Simulation summary

1. (110) B2 RuTi surface (Pm-3m), 12.9 Å film: BLYP (remark: doubtful: it includes the strain energy of another functional's geometry) surface energy σ 1.87 J/m²
2. tetragonal Si<sub>2</sub>W, V<sub>Si</sub><sup>0</sup> defect, 27-atom cell: PBEsol average outward relaxation of the first-neighbor shell around the defect -0.014 Å, maximum atomic displacement in the host lattice 0.134 Å
3. FeB-type HfSi (Pnma), Nb substituting for Hf, 25% Nb: r²SCAN lattice parameter along the a axis 6.785 Å, b-axis length 3.754 Å, lattice parameter c 5.181 Å, mean dopant–neighbour distance over the 7 closest atoms 2.701 Å, relative change in volume per atom -2.499 %
4. WMoSeTe3 (Pm): r2SCAN+rVV10 (remark: doubtful) electron band mass 0.52 m_e
5. (010) GaInN<sub>2</sub> surface (Pmc2<sub>1</sub>), 11.8 Å film: PBE conduction band minimum below the vacuum level 4.61 eV
6. (001) γ-CuTi surface (P4/nmm), 17.8 Å film: PBEsol E<sub>vac</sub> − E<sub>F</sub> 4.19 eV
7. (100) Li<sub>2</sub>Sn<sub>5</sub> surface (P4/mbm), 10.2 Å film: PBEsol surface energy σ 0.58 J/m²
8. antifluorite K2Se (Fm-3m): PBEsol calculated energy gap 2.10 eV
9. CdF<sub>4</sub>Zn (Cmmm): RPBE calculated energy gap 3.17 eV
10. (101) CoTa<sub>2</sub> surface (I4/mcm), 7.7 Å film: r²SCAN (remark: doubtful: it includes the strain energy of another functional's geometry) surface energy σ 2.97 J/m²
11. (10-10) hexagonal ILiO<sub>3</sub> surface, 18.7 Å film: PBEsol surface energy σ 0.50 J/m²
12. In2GaAl2P5 (R3m), (11-20) surface, 8.0 Å film: r2SCAN+SOC (remark: doubtful: it includes the strain energy of another functional's geometry) surface energy σ 0.80 J/m²
13. (110) HfO<sub>4</sub>Zr surface (I4<sub>1</sub>/a), 3.6 Å film: PBEsol ionization energy 6.14 eV
14. (11-20) As<sub>2</sub>Ga<sub>2</sub>InSb surface (P3m1), 6.3 Å film: LDA ionization energy 4.92 eV
15. CdMg<sub>3</sub>Se<sub>6</sub>Zn<sub>2</sub> (P3m1), Mg<sub>Zn</sub><sup>0</sup> defect (site 2 of 2), 36-atom cell: HSE06@PBE calculated largest energy gap near the Fermi level 2.266 eV, calculated E<sub>LUMO</sub> − E<sub>HOMO</sub> 2.266 eV
16. (11-20) Hg<sub>2</sub>S<sub>4</sub>SeZn<sub>3</sub> surface (R3m), 7.9 Å film: PBEsol conduction band minimum below the vacuum level 4.37 eV